{"formula": "Sr2TiReO6", "sg": "P4/mcc", "xc": "r²SCAN+U", "formation energy [eV/atom]": -2.94}
{"formula": "(C4H8Se2)(C2I2)", "sg": "C2/m", "xc": "r²SCAN+D4", "formation energy [eV/atom]": 0.18}
{"formula": "Ti3Sn", "sg": "Cmcm", "case": "nonmagnetic calculation", "xc": "r2SCAN", "formation energy [eV/atom]": -0.33}
{"formula": "La(OH)3·5H2O", "sg": "Cm", "xc": "r²SCAN+rVV10", "formation energy [eV/atom]": -1.38}
{"formula": "PbI2", "sg": "P21/c", "experimental value": "PbI2 (CdI2 type, P-3m1): formation enthalpy -41.85 kcal/mol (298 K)", "xc": "PBE", "formation energy [eV/atom]": -0.62}
{"formula": "Lu2BiO", "sg": "P4/nmm", "xc": "HSE06", "formation energy [eV/atom]": -1.86}
{"formula": "GdMg4Ag5", "sg": "P4/m", "xc": "r2SCAN", "formation energy [eV/atom]": -0.18}
{"formula": "K2CoH7", "sg": "Cmcm", "case": "nonmagnetic calculation", "xc": "r2SCAN", "formation energy [eV/atom]": -0.18}
{"formula": "Li3VS4", "sg": "Pmn21", "xc": "r2SCAN", "formation energy [eV/atom]": -1.24}
{"formula": "Zr6FeSb2", "sg": "P-62m", "case": "nonmagnetic calculation", "xc": "r2SCAN", "formation energy [eV/atom]": -0.53}
{"formula": "TeI2", "sg": "P-3m1", "xc": "r²SCAN+rVV10", "formation energy [eV/atom]": -0.06}
{"formula": "UGeS", "sg": "P4/nmm", "xc": "r2SCAN", "formation energy [eV/atom]": -1.23}
{"formula": "Ni3O4", "sg": "Fd-3m", "xc": "r²SCAN+U", "formation energy [eV/atom]": -1.02}
{"formula": "La7Ir2P6", "sg": "P-3m1", "xc": "PBEsol", "formation energy [eV/atom]": -1.33}
{"formula": "Li4BeP2", "sg": "Pmm2", "xc": "LAK", "formation energy [eV/atom]": -0.62}
{"formula": "Cs4SrSn3Se9", "sg": "R3", "xc": "PBE", "formation energy [eV/atom]": -0.98}
{"formula": "CuMn2O6", "sg": "P-31m", "xc": "r2SCAN", "formation energy [eV/atom]": -1.40}
{"formula": "ZnH2P2O5", "sg": "I41", "xc": "PBE", "formation energy [eV/atom]": -1.52}
{"formula": "ZrTiAgZn", "sg": "F-43m", "xc": "r2SCAN", "formation energy [eV/atom]": -0.08}
{"formula": "LaLuWO6", "sg": "P21", "xc": "r2SCAN", "formation energy [eV/atom]": -3.26}
{"formula": "CrClF2", "sg": "I41/amd", "xc": "r²SCAN+U", "formation energy [eV/atom]": -2.47}
{"formula": "Cs2AgNbS4", "sg": "Fddd", "xc": "r²SCAN+rVV10", "formation energy [eV/atom]": -1.22}
{"formula": "Cs2Au4Si", "sg": "F-43m", "xc": "PBE", "formation energy [eV/atom]": -0.42}
{"formula": "ScTcSi", "sg": "Pnma", "xc": "r2SCAN", "formation energy [eV/atom]": -0.78}
{"formula": "Lu13Ni2Al4", "sg": "Immm", "case": "nonmagnetic calculation", "xc": "r2SCAN", "formation energy [eV/atom]": -0.13}
{"formula": "NaBH4", "sg": "P42/nmc", "experimental value": "NaBH4 (Fm-3m): formation enthalpy -188.6 kJ/mol (298 K)", "xc": "PBE", "formation energy [eV/atom]": -0.33}
{"formula": "YScSi3", "sg": "Cmcm", "xc": "r2SCAN", "formation energy [eV/atom]": -0.70}
{"formula": "Cs2CoS2", "sg": "Ibam", "xc": "r2SCAN", "formation energy [eV/atom]": -1.05}
{"formula": "Nb6Mn16Si7", "sg": "Fm-3m", "xc": "r2SCAN", "formation energy [eV/atom]": -0.30}
{"formula": "TiS", "sg": "P-6m2", "experimental value": "TiS (P63/mmc): formation enthalpy -65 kcal/mol (298 K)", "xc": "r2SCAN", "formation energy [eV/atom]": -1.65}
{"formula": "PdAu3Bi2", "sg": "R-3m", "xc": "PBE", "formation energy [eV/atom]": -0.08}
{"formula": "BiCuF6", "sg": "R-3", "xc": "r2SCAN", "formation energy [eV/atom]": -2.05}